Calculated properties

Crystal, Symmetry, Functional, Remark, Result
Ba1 Ca1 O6 Ti2, R3, rigid-ion Morse (force field), -, compression modulus 123 GPa
ordered Na2Se0.75S0.25, Pm-3m, r²SCAN, doubtful, harmonic average of the effective mass of holes over crystal directions 0.937 mₑ
Sc4Au4CuAg3, I4mm, GGA-PBEsol, -, compression modulus 123 GPa
Cd2HfO4, C2/m, GGA-PBEsol, -, lowest optical phonon frequency at Γ (imaginary shown as negative) 52.51 cm-1